DFT results

| Compound | Space group | Functional | Lowest zone-centre optic mode frequency (negative when imaginary) [cm⁻¹] |
|---|---|---|---|
| NbCo2Al | P4/mmm | PET-OMat-S (machine-learned potential) | 160.9 |